H2 adsorbed on AlN(0001), with NH2 on three in four of the top Al atoms and NH3 on the rest, carrying the product of N-H* + Ru(acac)2(CO)2 → N-Ru(acac)(CO)2* + Hacac (1.00 nm² periodic slab model) was studied in r2SCAN+rVV10 (remark: the polar slab has an unscreened field; the precursor's own reaction is doubtful), where its nearest-neighbor distance from the molecule's H to surface N equals 2.73 Å and its adsorbate net charge from Bader analysis equals -0.01 e.
Within r2SCAN+rVV10, H2 adsorbed on Cu2O(100) with 5.6 bridging OH per nm² (a model of copper's native oxide), carrying the product of O-H* + Mo(NMe2)4 → O-Mo(NMe2)3* + HNMe2 (1.43 nm² periodic slab model) is found to have a nearest-neighbor distance from the molecule's H to surface N of 2.68 Å and an adsorbate net charge from Bader analysis of 0.00 e.